formula, symmetry, method, computed bandgap [eV]
CuAlTeS, P-4, hybrid DFT (HSE06), 2.21